First-principles data

formula  case  theory  remark  log10 of the equilibrium fractional coverage by the intact molecule, ignoring reactions (250 °C)
amorphous Si3N4 with surface densities of 4.3 NH2 and 4.3 NH per nm²  bis(cyclopentadienyl)ruthenium adsorbed on a full inhibitor layer of acetic acid (bound by AcOH + NH2* → C2H3O2* + NH3; 4.3 per nm²), 1.16 nm² surface unit cell, gas-phase pressure of 10 Pa  transition-state theory on optB88-vdW//r2SCAN+rVV10  not checked against measurements; one patch of a glass that a learned potential made; the slab has a lower form; with estimated vibrations  -4.2